Calculated properties

H-passivated Si(111) surface with one H bonded to each top-layer Si, band of the bend of SiH bonded to three Si (8 modes per cell) at the reacting site before the step Si-H* + MoO2Cl2 → Si-MoO2Cl* + HCl, 1.2 nm² surface cell by rev-vdW-DF2 => mean harmonic wavenumber weighted by IR intensity 601 1/cm
Si-H oxidation in Si(GeH3)2F-H (SiGe model cluster) by CH3COOOH(aq), stepwise oxidation mechanism, 3 additional explicit waters, etchant concentration 1 mol/L by r2SCAN-D4/SMD//B3LYP-D4 (remark: this method missed its lab check) => Gibbs energy change ΔG for forming the prereaction complex from the separated reactants at 25 °C 23.8 kJ/mol, relative Gibbs free energy of TS1 (Si-O bond forming and 2 H transfers, 25 °C, separated reactants set to zero) 34.4 kJ/mol, Gibbs free energy of the intermediate (adduct) relative to the separated reactants at 25 °C 30.5 kJ/mol, ΔG(25 °C) for separated reactants → TS2 (Si–H and O–O cleavage with H–O formation and H transfer) 45.3 kJ/mol, Gibbs free energy of the product complex relative to the separated reactants at 25 °C -416.4 kJ/mol
atomic O adsorbate on non-crystalline Al2O3 with 7.2 OH per nm², coverage 0.90 per nm², reacted: O2H (with OH from the surface, on Al) by RPBE-D3//r2SCAN+rVV10 (remark: not checked against measurements; one small patch, and a learned potential made the glass; the surface is metastable, as it has a lower form; other products may be lower) => reactive adsorption energy relative to the gas-phase molecule (negative = exothermic) -1.95 eV
beta-silicon nitride, Si_N-V_N complex, charge +1, spin 1/2, on the N site with 3 Si at a mean 1.73 Å and the N site with 3 Si at a mean 1.74 Å, about C1 symmetry, nucleus: Si with 3 N at 1.73 Å, with the most spin by HSE06 hybrid DFT => spin density integrated over the atom's Voronoi cell 0.288 electrons, Ns↑ − Ns↓ in the atom's PAW sphere 0.048 electrons, spin-up minus spin-down p occupation in the atom's PAW sphere 0.098 electrons, integrated d spin density inside the atomic PAW sphere 0.011 electrons
CCHCH2CCCHCHC(a) → CCH2CHC(a) + CCHCHC(a) on the ruthenium (0001) surface by rev-vdW-DF2 (remark: close to its periodic image, so may depend on the cell's size) => transition-state C–C bond length for the bond being broken 1.90 Å, modulus of the imaginary harmonic frequency of the transition structure on a rigid slab 536 1/cm, net Bader charge on the adsorbate in the activated complex -1.66 e, ZPE difference between transition state and initial state -0.09 eV
orthorhombic Pd4Sc5Si6 [Immm, no. 71], r2SCAN-relaxed structure, a < b < c by HSE06 + Boltzmann transport with a constant mean free path (remark: the same calculation in r2SCAN missed its lab check; so anisotropic that a polycrystal's value can lie far from the mean) => ordinary low-field Hall coefficient RH for B ∥ a at 295 K (negative for electrons) -4.36 ×10⁻¹⁰ m³/C, ordinary low-field Hall coefficient RH for B ∥ b at 295 K (negative for electrons) 9.03 ×10⁻¹⁰ m³/C, low-field ordinary RH (295 K, H ∥ c) 10.3 ×10⁻¹⁰ m³/C, direction-averaged ordinary low-field Hall coefficient RH at 295 K (negative for electrons) 5.01 ×10⁻¹⁰ m³/C
bare Cu(111), surface Cu atom (bonded to 9 Cu, and to C of the adsorbate; 0.1 Å above the adsorbate-free surface's top heavy atom; one of 3 alike) beside the adsorbed product of the step SiMe3* → SiMe2* + Me* (earlier: SiMe3(NMe2) dissociates at its bond to NMe2), coverage 1.14 per nm² by r2SCAN+rVV10 (remark: the product may have lower forms) => minimum Cu–Cu bond length 2.50 Å, longest Cu–Cu bond 2.56 Å, substrate–adsorbate bond distance d(Cu–C) 2.22 Å
gas-phase dissociative electron attachment e⁻ + SnCl2(PMe3) → SnCl(PMe3)⁻ (as loosely held pieces) + Cl by r2SCAN-D4//ωB97X-D3(BJ) (remark: not checked against measurements; a ground state's spin is unsure) => reaction threshold energy from thermochemistry at 0 K 3.38 eV
amorphous SiO2 surface with an OH density of 4.1 nm⁻², reaction O-[C4H12NSi]* + RuCp2 → O-Ru(C5H5)* + [C4H12NSi]C5H5 (RuCp2 = bis(cyclopentadienyl)ruthenium) at a full inhibitor layer of bis(dimethylamino)dimethylsilane (bound by SiMe2(NMe2)2 + H* → SiC4H12N* + C2H7N; 2.1 per nm²), supercell area 1.45 nm², p_gas = 10 Pa by transition-state theory on ωB97M-V//r2SCAN+rVV10 (remark: not checked against measurements; a higher saddle may lie on the way; from a constrained structure, not a true saddle; one patch of a glass that a learned potential made; the slab has a lower form; with estimated vibrations) => log10 of the net rate per site in s⁻¹ at 150 °C, ignoring competing reactions -42.4, log10 of the net rate per site in s⁻¹ at 250 °C, ignoring competing reactions -34.4, log10 of the net rate per site in s⁻¹ at 350 °C, ignoring competing reactions -29.0
interstitial H in amorphous In-Ga-Zn oxide (In:Ga:Zn = 10:1:1), mean over sites by HSE06 (relaxed in HSE06) (remark: a learned potential made the glass; not checked against measurements; the RPA puts such levels lower in energy; some of its traps are shallow in r2SCAN, and may ionise in a larger cell) => EC − ε(+1/-1) after any downhill hop in each charge state -1.09 eV
initially bare RuAl(110), after adsorbing 4.0 S per nm², 1.00 nm² cell by r2SCAN+rVV10 (remark: r2SCAN+rVV10's magnetism here may be an artefact) => mean Bader charge (added S bonded to 1 Al and 2 Ru) -0.75 e, mean S-Ru bond length (added S bonded to 1 Al and 2 Ru) 2.268 Å, mean S-Al bond length (added S bonded to 1 Al and 2 Ru) 2.420 Å
zinc-blende Ge0.5Si0.5 [F-43m, no. 216], Sn_Si, ordered structure, neutral charge state by r2SCAN meta-GGA => onsite force constant Φii of the tin atom along any direction 12.4 eV/Å²